Computed values

| compound | case | method | remark | result |
|---|---|---|---|---|
| Gd2O3 (110) [Ia-3] on InAs (110) [F-43m] | - | r2SCAN+rVV10 with HSE06 band edges | 4f levels left out | hole barrier from the film into the substrate -2.11 eV; electron barrier from the substrate into the film 2.99 eV |
| film of Cu2HgSiTe4 (001) [I-42m] on PbSe (100) [Fm-3m] | - | r2SCAN+rVV10 | - | ideal work of separation 0.53 J/m2; shortest interfacial contact distance 2.41 Å; dipole potential step across the interface 0.43 eV |
| P-4m2 InGaAs2(001) [zincblende (100)] on F-43m CuI(100), fit 2 | - | HSE06 hybrid DFT | not checked against measurements | hole barrier from the film into the substrate -0.35 eV; electron barrier from the substrate into the film -2.31 eV |
| interstitial Cu at the NiGe(001)/Ge(001) interface | 1.03×10¹⁴ per cm² | HSE06 hybrid DFT | another sort of site lies lower; the contact is strongly strained; an idealized interface; the same calculation in r2SCAN failed its lab check | energy difference, interstitial in the Ge interior minus principal interface site 1.89 eV; E_rel of the interface interstitial vs. the main interface site 0.00 eV; energy on the Ni site in the fifth atomic layer of NiGe relative to the main interface site 0.03 eV; ΔE (interstitial in NiGe interior minus main interface site) 1.34 eV |